- ordered Sc0.5In0.5N in R-3m, (0001) biaxial strain, ε∥ = +1.6%, ε⊥ = 0: GGA-PBEsol lowest optical phonon at the zone centre (negative if imaginary) 121.9 cm⁻¹, mean electronic relative permittivity 9.372, long-wavelength refractive index (mean over directions) 3.061, birefringence (extraordinary less ordinary index) -0.103
- neighborite (sodium magnesium fluoride): r²SCAN lowest optical phonon at the zone centre (negative if imaginary) 99.95 cm⁻¹, mean electronic relative permittivity 1.902, long-wavelength refractive index (mean over directions) 1.379 [expt.: refractive index 1.364 (orthorhombic perovskite (neighborite), at 589 nm)]
- hexagonal cadmium selenide: SevenNet-0 (machine-learned potential) lowest optical phonon at the zone centre (negative if imaginary) 35.39 cm⁻¹
- RuPt in P4/mmm, (001) biaxial strain, ε∥ = +1.6%, ε⊥ = 0: PET-OMAD-S (machine-learned potential) lowest optical phonon at the zone centre (negative if imaginary) 152.3 cm⁻¹
- Zr6Au2Cu in C2/m: EAM (force field) (remark: doubtful: it relaxed to a cell whose proportions differ from the given one's by over 8%) lowest optical phonon at the zone centre (negative if imaginary) 54.48 cm⁻¹
- CdSn2Se2Te in Imm2: MACE-MPA-0 (machine-learned potential) lowest optical phonon at the zone centre (negative if imaginary) -48.80 cm⁻¹
- Pb2SbNbO6 in Pmm2: MACE-MPA-0 (machine-learned potential) lowest optical phonon at the zone centre (negative if imaginary) -123.5 cm⁻¹
- CdInAlO4 in R3m, -1.5% uniaxial strain along [0001]: GGA-PBEsol lowest optical phonon at the zone centre (negative if imaginary) 68.47 cm⁻¹
- Rb2NiTe2 in Immm, uniaxially strained by +2% along [010]: GGA-PBE lowest optical phonon at the zone centre (negative if imaginary) 37.16 cm⁻¹
- ordered Zn2Sn0.25Si0.25Ge0.5 in I4/mmm: PET-OMat-S (machine-learned potential) lowest optical phonon at the zone centre (negative if imaginary) -31.51 cm⁻¹
- zincblende indium arsenide, -2% (001) biaxial strain: GGA-PBE lowest optical phonon at the zone centre (negative if imaginary) 205.4 cm⁻¹
- In3PAs2 in I-4m2, -1.5% (001) biaxial strain: SevenNet-l3i5 (machine-learned potential) lowest optical phonon at the zone centre (negative if imaginary) 51.69 cm⁻¹